[PBEsol on HSE06 geometries] Al2O3 on arsenic-terminated (001) In0.5Ga0.5As, mean line of the regular As atoms inside the In0.5Ga0.5As in a stack (remark: one small model of the interface; the alloy is an ordered stand-in): standard deviation over atoms of the initial-state As 3d shift = 0.08 eV
[r2SCAN+rVV10] SiH3(NiPr2) adsorbed on the amorphous Al2O3 surface carrying 7.2 OH per square nanometre, non-dissociative adsorption, θ = 0.90 nm⁻² (remark: one small patch, and a learned potential made the glass; the surface is metastable, as it has a lower form): deformation energy of the surface = 0.08 eV, deformation energy of the adsorbate = 0.16 eV, interaction energy of the deformed adsorbate and surface = -1.19 eV, nonlocal dispersion term of the adsorption energy = -0.49 eV
[r2SCAN+rVV10//rev-vdW-DF2] SiHI on the Si-terminated (111) surface of C54-phase TiSi2 (remark: the same calculation in rev-vdW-DF2 missed its lab check): formation energy (against SiH4(g), HI(g) and H2(g)) = -1.39 eV
[PBE0-D3(BJ)/SMD//B3LYP-D4] aqueous-phase scission of the silicon–oxygen bond in Si(OSiH3)2(OCH3)-OSiH3 (a molecular model for SiO2) by the HF2⁻ ion, with 3 extra explicit water molecules and 1 M etchant, via an associative route (remark: this method missed its lab check): Gibbs energy barrier at 25 °C (largest rise from the reactants or any minimum reached first) = 69.9 kJ/mol, log10 of the Eyring rate per bond in s⁻¹ (25 °C, 1 mol/L of etchant) = 0.5